When Na migration by the vacancy mechanism in TaB2 (P6/mmm) (on Ta's site, paired with a vacancy of Ta) is calculated with optB86b-vdW on r2SCAN geometries (remark: the same calculation in r2SCAN missed its lab check; a structure wasn't relaxed in its final electronic state), the Ea for diffusion at constant cv is 6.55 eV.